## Mn₂RhTi₃ in P4/mmm
GGA-PBEsol results
lattice constant a: 2.969 Å
lattice constant c: 8.992 Å
density: 7.464 g/cm³
mean distance to the nearest neighbour: 2.547 Å
mean distance from Mn to its 8 nearest neighbours: 2.544 Å